Computed values

Zn2TeS (Cm) | r²SCAN | lattice thermal conductivity along a at 300 K by the Boltzmann equation in r2SCAN 10.27 W/(m K) | lattice thermal conductivity along b at 300 K by the Boltzmann equation in r2SCAN 12.22 W/(m K) | lattice thermal conductivity along c at 300 K by the Boltzmann equation in r2SCAN 10.41 W/(m K) | free path beyond which half of the heat is carried at 300 K by the Boltzmann equation in r2SCAN 164.0 nm | mean lattice thermal conductivity with one isotope of each element at 300 K by the Boltzmann equation in r2SCAN 11.42 W/(m K) | share of the heat-carrying phonons' scattering that is by four-phonon collisions at 300 K by the Boltzmann equation in r2SCAN 15.2 %
AlSiS (R-3m, No. 166) | r²SCAN+rVV10 | lattice thermal conductivity along a at 300 K by the Boltzmann equation in r2SCAN 41.86 W/(m K) | lattice thermal conductivity along b at 300 K by the Boltzmann equation in r2SCAN 41.86 W/(m K) | lattice thermal conductivity along c at 300 K by the Boltzmann equation in r2SCAN 3.30 W/(m K) | free path beyond which half of the heat is carried at 300 K by the Boltzmann equation in r2SCAN 78.7 nm | mean lattice thermal conductivity with one isotope of each element at 300 K by the Boltzmann equation in r2SCAN 29.59 W/(m K) | share of the heat-carrying phonons' scattering that is by four-phonon collisions at 300 K by the Boltzmann equation in r2SCAN 7.1 %